DFT results

When gaseous PO(OMe) (name: methoxooxophosphorus) is calculated with ωB97X-D3(BJ), the shortest P-O distance (center to ligand) is 1.468 Å, the longest P-O distance (center to ligand) is 1.598 Å and the O-P-O angle is 112 degrees. We ran PBE0-D3(BJ) on gaseous P(OtBu)3 and found that its shortest P-O distance (centre to ligand) is 1.606 Å, its longest P-O distance (centre to ligand) is 1.640 Å, its intrinsic atomic orbital charge on the central P is 1.20 e and its Bader charge on the central P is 2.30 e.